Calculated properties

rMS-RPBEl predicts that Sc$_2$Se (I4/mmm, no. 139) has a density of states within about 0.4 eV of the Fermi level of 0.762 states/eV per atom.